According to r²SCAN, tetragonal barium peroxide(001) (I4/mmm) (film thickness 10.3 Å) has a γ_surf of 0.3 J/m^2.
At the PET-OMat-S (machine-learned potential) level, the point defect I_Te (site 4 of 5) in As3SbSeTe5 (P1) (site fraction 1/15) (remark: doubtful: it relaxed to a cell whose proportions differ from the given one's by over 8%) shows an energy of substitution of -0.3 eV.
At the PBE level, a neutral Ti interstitial in TiAs (P63/mmc) (32-atom cell) shows a maximum host-atom displacement of 0.223 Å.
At the LDA level, GeSi3O8(001) (Immm) (film thickness 9.1 Å) shows a VBM depth below vacuum of 7.8 eV.
According to PBE, In4GaBi5(100) (I-4m2) (film thickness 7.2 Å) (remark: doubtful) has a density of states within about 0.2 eV of the Fermi energy of 0.142 states/eV per atom.
At the PBE level, the point defect As_Sn in SnGe7 (Pmm2) (site fraction 1/4) shows a lattice parameter a of 4.143 Å, a lattice parameter b of 8.307 Å, a unit cell dimension c of 5.877 Å, an average of the 4 shortest interatomic distances from the doping site of 2.559 Å and a relative change in volume per atom of -0.393 %.
According to SevenNet-0 (machine-learned potential), Na4TiO4 (P-1) has a V/N of 15 Å³ per atom.
At the PET-OMat-S (machine-learned potential) level, the point defect Sb_Sn in MgAgAs-type ScAuSn (site fraction 1/8) shows an energy of substitution of 0.3 eV.
At the PBE level, TaNbCo6 (P4/mmm) shows a density of states within about 0.4 eV of the Fermi energy of 1.016 states/eV per atom.
At the HSE06 level, Ge3Sn(10-10) (P-3m1) (H-capped slab of thickness 3.6 Å) shows a conduction band minimum below the vacuum level of 3.2 eV.
At the LDA level, a sheet of PtSTe (P3m1) (4 layers) (remark: doubtful) shows a WF of 4.3 eV.
According to PBEsol, ZrTiSi4(110) (F222) (film thickness 6.4 Å) has a density of states within about 0.2 eV of the Fermi energy of 0.555 states/eV per atom.
At the revPBE level, the point defect Pb_Cu in SrCuP (P63/mmc) (site fraction 1/8) shows a density of states within about 0.4 eV of the Fermi energy of 0.198 states/eV per atom.
At the PBE level, the point defect Ge_Si in HfSiO4 (hafnium silicate) (F-43m) (site fraction 1/4) (remark: doubtful) shows an average of the 4 shortest interatomic distances from the doping site of 1.758 Å.
At the PBEsol level, MoOSe (P213) shows a V/N of 14 Å³ per atom.
At the LDA level, an atomically thin sheet of 3R-molybdenum ditelluride (3-layer-thick film) (remark: doubtful) shows a VBM depth below vacuum of 5.0 eV. In experiments on MoTe2 (P63/mmc), the ionisation energy is 4.9 eV ((0001) face, photoemission).
At the LDA level, the (110) surface of HfZrN2 (P4/mmm) (9.0 Å film) (remark: doubtful: it includes the strain energy of another functional's geometry) shows a γ_surf of 2.0 J/m^2.
At the MACE-MPA-0 (machine-learned potential) level, Hf2TiSe3Te3 (Cm) (remark: doubtful: it includes the strain energy of another functional's geometry) shows a formation energy of -1.0 eV atom⁻¹.
At the PBE level, Al3Ga2AsSb4 (Cm) (remark: doubtful: it includes the strain energy of another functional's geometry) shows a formation energy of -0.2 eV atom⁻¹.
According to PBEsol, In4AlGaPAs5 (Cm) has a crystal density of 5.152 g/cm3, an average distance from each atom to its closest neighbor of 2.525 Å, a lattice parameter a of 18.25 Å, a lattice parameter b of 4.181 Å, a unit cell dimension c of 8.344 Å and an interaxial angle β in the conventional cell of 103.2 deg.
At the PBE0@PBE level, a sheet of SnGeSeTe (Pmc21) (2 layers) (remark: doubtful) shows a VBM depth below vacuum of 4.9 eV.
At the PBE level, hafnium indium carbide MAX phase shows a density of states within about 0.4 eV of the Fermi energy of 0.279 states/eV per atom.
According to PBE+D3, the neutral point defect V_Sn in BaCdSnH2 (P3m1) (40-atom supercell) has a density of states within about 0.4 eV of the Fermi energy of 0.101 states/eV per atom.
At the HSE06@PBE level, the (001) surface plane of wulfenite (lead molybdate) (film thickness 6.0 Å) shows a VBM depth below vacuum of 7.9 eV.